Computed values

ZrHfN₂ (space group R-3m) / r²SCAN, harmonic / minimum optical phonon frequency at q = 0 (r2SCAN, imaginary given as negative) 137 cm⁻¹ / frequency of the top phonon branch at Γ at the r2SCAN level, ignoring LO-TO splitting 515 cm⁻¹ / minimum r2SCAN phonon frequency at cell-doubling zone-boundary points (negative if imaginary) 89 cm⁻¹ / largest imaginary phonon frequency (r2SCAN, given as negative, 0 if none) 0 cm⁻¹ / max. phonon freq. (r2SCAN) 531 cm⁻¹ / ⟨ωph⟩ (r2SCAN) 322 cm⁻¹
Ga₂Tb₄O₉ (space group P2₁/c) / r²SCAN / shear modulus 64 GPa / elastic modulus 165 GPa